{"formula": "rock-salt GaN", "sg": "Fm-3m", "case": "Co substituting for Ga, 12.5% Co", "xc": "r2SCAN", "a-axis lattice constant [Å]": 4.188, "mean dopant–neighbour distance over the 6 closest atoms [Å]": 2.068, "atomic volume change ΔΩ/Ω0 [%]": -2.064}
{"formula": "cubic Ti2CrCo", "sg": "Fm-3m, #225", "xc": "r2SCAN", "remark": "doubtful", "a-axis lattice constant [Å]": 6.023}
{"formula": "CuTa2O6", "sg": "Immm", "case": "W substituting for Ta, 1 in 8", "xc": "r2SCAN", "a-axis lattice constant [Å]": 7.460, "cell length b [Å]": 7.537, "cell parameter along the c axis [Å]": 7.551, "mean dopant–neighbour distance over the 6 closest atoms [Å]": 1.927, "atomic volume change ΔΩ/Ω0 [%]": -0.211}
{"formula": "trigonal platinum ditelluride (PtTe2)", "sg": "P-3m1, #164", "case": "Be at the Pt position (BePt), on 1 of 9 sublattice sites", "xc": "PBEsol", "a-axis lattice constant [Å]": 4.013, "cell parameter along the c axis [Å]": 5.173, "mean dopant–neighbour distance over the 6 closest atoms [Å]": 2.624, "atomic volume change ΔΩ/Ω0 [%]": -1.139}
{"formula": "BeCu2SnSe4", "sg": "I-4", "case": "Ga substituting for Sn, 1 in 4", "xc": "r2SCAN", "a-axis lattice constant [Å]": 5.559, "cell parameter along the c axis [Å]": 10.99, "mean dopant–neighbour distance over the 4 closest atoms [Å]": 2.432, "atomic volume change ΔΩ/Ω0 [%]": -1.610}
{"formula": "Ta3Nb5N8", "sg": "P-6m2", "case": "C substituting for N (site 1 of 4), 12.5% C", "xc": "r2SCAN", "a-axis lattice constant [Å]": 2.978, "cell parameter along the c axis [Å]": 22.27, "mean dopant–neighbour distance over the 6 closest atoms [Å]": 2.183, "atomic volume change ΔΩ/Ω0 [%]": 0.542}
{"formula": "Mg2Y3CrS8", "sg": "R-3m", "case": "P substituting for S (next to 1 Mg and 3 Y), 1 in 16", "xc": "r2SCAN", "a-axis lattice constant [Å]": 7.741, "cell parameter along the c axis [Å]": 18.88, "mean dopant–neighbour distance over the 4 closest atoms [Å]": 2.674, "atomic volume change ΔΩ/Ω0 [%]": 0.475}
{"formula": "Sc6Sb2As3Te", "sg": "C2/m", "xc": "r2SCAN", "a-axis lattice constant [Å]": 17.55, "cell length b [Å]": 3.992, "cell parameter along the c axis [Å]": 8.070}